## Ca3PH3 in Pm-3m, on the lattice of Ca3PF3
PBEsol results
computed E_gap: 2.05 eV